Computed values

Within HSE06, the (110) InGaAlP3 surface [Cmc21, orthorhombic] (t_film = 3.9 Å) is found to have a calculated band gap of 3.03 eV.

Within HISS, LaAlF6 [Fm-3m, cubic] is found to have a calculated band gap of 10.40 eV.